Simulation summary

compound & symmetry & case & method & remark & result \\
\hline
third transition state in the aqueous oxidation of the Ge-Si bond of Ge(SiH3)(OH)2-SiH3 (a cluster model of SiGe) by HO2⁻ & - & 3 further explicit waters, etchant at 1 mol/L, multistep oxidation; at this point: Ge-Si breaks & B3LYP-D4/C-PCM & - & Ge-Si distance (bond to the leaving group) 2.936 Å; magnitude of the imaginary frequency 48 cm-1 \\
hydrogen-terminated 4H-SiC(000$\bar{1}$) with a single C–H bond on every outermost C atom & - & surface C atom (bonded to 3 Si, and to O of the adsorbate; level with the adsorbate-free surface's top heavy atom) beside reacted atomic O (turned into OH (with H from the slab, on C)), adsorbed at an areal density of 1.02/nm² & HSE06 ΔSCF on r2SCAN+rVV10 geometries & other products may be lower & core-level C 1s binding energy (from the vacuum level of the adsorbate-free surface, calibrated to one measured line) 287.68 eV; core-level C 1s binding-energy shift (relative to the substrate's own line) 1.72 eV \\
reaction Co(acac)2(g) + SiHCl3(g) + 2 H2(g) → CoSi(s) + 2 CH3CCH(g) + C2H4(g) + 2 CO(g) + 3 HCl(g) + 2 H2O(g) & - & acac: acetylacetonate & ωB97M-V with measured sublimation enthalpies and rev-vdW-DF2's formation energy of the solid & this method missed its lab check & reaction enthalpy at 298 K 6.19 eV \\
OsAl & Pm-3m & randomly placed Os vacancies, 6.1 per 100 lattice sites, or 12% of the Os sites, atoms at rest, averaged over directions & r2SCAN + Kubo-Greenwood on PBEsol geometries & not checked against measurements; spin-orbit coupling, which is left out, would probably raise it & residual resistivity 48.4 μΩ cm; residual resistivity per defect concentration 7.9 μΩ cm per % of sites \\